1. single Ru adatom on a 1-ML pseudomorphic Ni overlayer on Cu(100): RPBE (remark: not checked against measurements; the adatom is metastable, as it's lower once it enters or rearranges the surface; the added element's arrangement is assumed) hopping diffusion barrier in the easiest direction 1.065 eV, barrier for exchange with a surface atom 0.442 eV
2. isolated Nb_ad on pseudomorphic Nb_2ML/Ta(110): PBEsol (remark: not checked against measurements; functionals disagree on its spin; the added element's arrangement is assumed) hopping diffusion barrier in the easiest direction 0.260 eV
3. single Cu adatom on the Mo_0.75Ga_0.25 top layer of Mo(110): r2SCAN+rVV10 (remark: not checked against measurements; the added element's arrangement is assumed) hopping diffusion barrier in the easiest direction 0.420 eV, barrier for exchange with a surface atom 0.949 eV
4. one Cu atom adsorbed on two Rh monolayers grown pseudomorphically on Ru(0001): RPBE (remark: not checked against measurements; the program warned about an electronic state; the added element's arrangement is assumed) hopping diffusion barrier in the easiest direction 0.099 eV